1. CaPdNiAl$_5$ (Imm2, No. 44), neutral missing Ni atom (VNi), 32-atom cell, from the pure elements: r2SCAN+rVV10 (remark: doubtful: it includes the strain energy of another functional's geometry) defect formation energy 2.02 eV
2. Zr4AuSnC2 (P-6m2), neutral Zr vacancy (site 2 of 2), 32-atom cell, from the pure elements: PET-MAD-S 1.6 (machine-learned potential) defect formation energy 4.33 eV
3. Mg$_3$Y$_3$IrZn$_2$ (P31m, No. 157), neutral C interstitial defect (C$_\text{i}$), 27-atom cell, from the pure elements: r²SCAN defect formation energy 0.10 eV
4. Si7C (I-42m), neutral Si vacancy (site 1 of 3), 32-atom cell, Si-rich: LDA (remark: doubtful: it includes the strain energy of another functional's geometry) defect formation energy 3.42 eV
5. Ta$_7$NbC$_4$ (P3m1, No. 156), neutral missing Ta atom (VTa) (site 2 of 7), 48-atom cell, from the pure elements: GGA-PBEsol defect formation energy 5.44 eV
6. NbFeIrAl (F-43m, No. 216), neutral missing Ir atom (VIr), 32-atom cell, from the pure elements: SevenNet-l3i5 (machine-learned potential) defect formation energy 2.46 eV
7. Al$_2$PAs (R3m, No. 160), neutral missing As atom (VAs) (site 4 of 4), 48-atom cell, from the pure elements: TPSS (remark: doubtful: it includes the strain energy of another functional's geometry) defect formation energy 3.96 eV
8. YCuAl$_2$ (C2/m, No. 12), neutral missing Cu atom (VCu) (site 2 of 2), 36-atom cell, from the pure elements: SOGGA (remark: doubtful: it includes the strain energy of another functional's geometry) defect formation energy 1.18 eV
9. Ti$_3$Nb$_3$Ge$_2$Si (P31m, No. 157), neutral missing Ti atom (VTi), 27-atom cell, from the pure elements: MS-B86bl (remark: doubtful: it includes the strain energy of another functional's geometry) defect formation energy 1.74 eV
10. NaInGe2O6 (C2/c), neutral Na-on-In antisite, 40-atom cell, from the pure elements: GGA-PBEsol defect formation energy 4.58 eV
11. Cd$_5$ZnSe$_4$Te$_2$ (Cm, No. 8), neutral missing Te atom (VTe) (next to 2 Cd and 2 Zn), 36-atom cell, from the pure elements: PET-OMat-S (machine-learned potential) defect formation energy 2.35 eV
12. Fe-langasite Ba$_3$Fe$_3$Si$_2$TaO$_{14}$, neutral Ta antisite on the Si site (TaSi), 46-atom cell, from the pure elements: HSE (remark: not the ground state; doubtful: it includes the strain energy of another functional's geometry) defect formation energy 1.27 eV